[HSE06] TiVTe4 [P2/m], sheet, 2 layers: calculated VBM–CBM gap = 0.00 eV
[r2SCAN] WNbGeSi3 [Pm, no. 6], Ga substituting for Si (Ga_Si) (next to 4 Ge, 3 Nb, 1 Si and 2 W), substituted fraction x = 1/12: DOS near EF (about ±0.4 eV) = 0.262 states/eV per atom
[revTPSS] AlYN2(11-20) surface [R-3m, no. 166], 9.6 Å thick layer: calculated VBM–CBM gap = 1.44 eV
[LDA] WMoTe4 [Cm]: calculated smallest direct gap = 0.957 eV
[MACE-MPA-0 (machine-learned potential)] Ti4NbRu5 [P4/m]: arithmetic mean of the Voigt and Reuss shear moduli = 81.56 GPa, E_VRH = 218.1 GPa, c11 = 333.9 GPa, c12 = 176.7 GPa, c13 = 158.3 GPa, c33 = 352.4 GPa
[r2SCAN] rhombohedral caesium germanium chloride(11-20) surface, 7.7 Å thick layer: ionization potential = 6.06 eV
[PBEsol] GeTi3O8 [C222, no. 21], N substituting for O (N_O) (site 1 of 3), N doping level: 12.5%: net spin magnetization integrated over the cell = 1 Bohr magnetons, maximum local spin moment = 0.505 Bohr magnetons
[PBE+D2] C [Fd-3m], (111) surface, 8.2 Å film, hydrogen-capped: ionization potential = 3.66 eV
[PBEsol] Pt4ZrLu [C2/m, no. 12]: calculated VBM–CBM gap = 0.00 eV
[PBE] manganese(II) selenide [R-3m, no. 166], I substituting for Se (I_Se), substituted fraction x = 1/14 (remark: doubtful: it includes the strain energy of another functional's geometry): ΔE_sub = 1.39 eV
[PBE] MgSr [Pm-3m, no. 221]: calculated VBM–CBM gap = 0.00 eV
[PW91] SnGe2SeTe2 [P3m1], Ga substituting for Ge (3-fold site), 1 in 8 (remark: doubtful: it includes the strain energy of another functional's geometry): ΔE_sub = -0.09 eV
[PBEsol+D3(BJ)] AlInCdO4 [R3m, no. 160]: calculated smallest direct gap = 0.962 eV
[r2SCAN+D3(BJ)] MoTiS2Se2 [P-6m2, no. 187], neutral S-on-Se antisite defect (S_Se), 24-atom supercell: average outward displacement of the defect's nearest neighbors = -0.026 Å, maximum host-atom displacement = 0.030 Å
[revTPSS] Al2InAsSb2(010) surface [Cm, no. 8], 8.7 Å thick layer: EA = 3.99 eV
[LDA] Bi2LuO4Cl [P4/mmm, no. 123], Ti substituting for Bi (Ti_Bi), Ti doping level: 25%: calculated widest gap in the density of states around EF = 1.766 eV, calculated HOMO-LUMO energy gap ΔEHL = 0.000 eV